rev-vdW-DF2 gives a neutral W interstitial in TaWTe4 (P-6m2) (24-atom cell) a largest shift of a host atom of 0.450 Å. PBEsol predicts that neutral interstitial Li in ordered PbS0.8Se0.2 (C2/m) (30 atoms per supercell) has a largest shift of a host atom of 0.288 Å. PBEsol predicts that a neutral Li interstitial in ZnGeP2 (P-4m2) (32-atom cell) has a largest shift of a host atom of 0.076 Å. PBEsol predicts that neutral interstitial N in Ti5Ge3 (P6_3/mcm) (32 atoms per supercell) has a largest shift of a host atom of 0.129 Å.